Simulation summary

Within r2SCAN0, Ba3BN3 [P4/mmm] is found to have a volume per atom of 20.9 Å³/atom.

Within SCAN+rVV10, SrLi2Se2 [P-3m1] is found to have a calculated band gap Eg of 3.34 eV.

Within DFT (r2SCAN), GaAlNP [P1] (+2.25% uniaxial strain along [100]) is found to have a distance from P to its farthest first-shell neighbor of 2.358 Å and a mean transverse normal strain of -0.506 %.

Within PET-MAD-S 1.6 (machine-learned potential), SnCa3F2 [Cmcm] is found to have a formation energy of -2.49 eV/atom.

Ga2Ag3Ca [P6/mmm] was studied in DFT-LDA, where its density of states within about 0.2 eV of the Fermi energy equals 0.417 states/eV per atom.

tetragonal scheelite BVO [I41/a] was studied in DFT (r2SCAN), where its lowest ω_opt(Γ) (< 0 if imaginary) equals 55.45 cm-1, its ⟨ε∞⟩ equals 6.457, its long-wavelength refractive index n∞ averaged over polarisation directions equals 2.541 and its optical anisotropy Δn (ne − no) equals -0.200. In the lab, BiVO4 (phase not stated) shows a refractive index of 2.45 (at 670 nm, mean index).

Within DFT (r2SCAN), zinc titanium nitride [I-42d] (+3.38% shear strain between [001] and [100]) is found to have a calculated Eg^dir of 2.843 eV.

Within GAM, LiInCaS3 [C2/m] (remark: doubtful) is found to have a harmonic average of the effective mass of holes over crystal directions of 1.015 m_0.

Within AM05, Zr2HfS6 [C2/m] (remark: doubtful: it includes the strain energy of another functional's geometry) is found to have a formation energy of -1.43 eV/atom.

Within MACE-MPA-0 (machine-learned potential), HgZnCuBTe4 [I-4] (remark: without LO-TO splitting) is found to have an ω_max(Γ) of 455 cm-1.

Ge3STe5 [P3m1] was studied in r2SCAN+rVV10, where its volume per atom equals 26.1 Å³/atom.

As3BN4 [P-43m] was studied in DFT (r2SCAN), where its lowest ω_opt(Γ) (< 0 if imaginary) equals -262.2 cm-1.

Within DFT (r2SCAN), ScRh2NiB [P4/mmm] (-3% biaxial strain in the (110) plane) is found to have a cell length a of 4.097 Å, a lattice parameter c of 3.741 Å, a ρ of 8.484 g/cc, an average nearest-neighbor distance of 2.122 Å, a shortest B nearest-neighbour distance of 1.871 Å and a distance from B to its farthest first-shell neighbor of 2.048 Å.

Within GW (G0W0@PBEsol), BiSbTe5 [Cm] (-3% uniaxial strain along [010], other dimensions held) is found to have a calculated Eg^dir of 0.873 eV.

Mo2Hf2C3N [Pmmm] was studied in r2SCAN+SOC (remark: doubtful: it includes the strain energy of another functional's geometry), where its formation energy equals -0.66 eV/atom.

Within DFT (r2SCAN), ordered PbCdS1.5Te0.5 [Cm] (+1.6% uniaxial strain along [010]) is found to have a volume per atom of 25.8 Å³/atom.

PbSi3C3Sn [Pm] (+2% biaxial strain in the (001) plane) was studied in mBEEF, where its density of states within about 0.2 eV of the Fermi energy equals 0.287 states/eV per atom, its E_strained − E_unstrained equals 8.454 meV/atom and its ⟨σ∥⟩ (tension positive) equals 4.338 GPa.

Within hybrid DFT (HSE06), ordered Sr0.5Ca1.5Zn [P4mm] is found to have a density of states within about 0.2 eV of the Fermi energy of 0.656 states/eV per atom.

BaCrNiAs2 [I-4m2] (at 16 GPa) was studied in DFT (r2SCAN), where its total magnetic moment per atom equals 0.40 μB/atom.

ZnCu2GeTe4 [I-42m] (+1.5% uniaxial strain along [100], other dimensions held) was studied in hybrid DFT (HSE06), where its calculated Eg^dir equals 0.524 eV, its E_strained − E_unstrained equals 1.312 meV/atom and its uniaxial stress (+ tensile, − compressive) equals 1.197 GPa.

Pd4HfLu3 [Cm] (+1.6% uniaxial strain along [001]) was studied in WC, where its calculated band gap Eg equals 0.00 eV.

Within HISS, V5Mo [P-3m1] (remark: doubtful: it relaxed to a cell whose proportions differ from the given one's by over 8%) is found to have a lowest ω_opt(Γ) (< 0 if imaginary) of 96.90 cm-1.

Ni2Mg2Ca [I4/mmm] was studied in MACE-MPA-0 (machine-learned potential), where its formation energy equals -0.10 eV/atom.

Within PET-OMAD-S (machine-learned potential), ordered Cd0.2Hg0.6Zn0.2Te [R3m] is found to have a lowest ω_opt(Γ) (< 0 if imaginary) of 13.28 cm-1.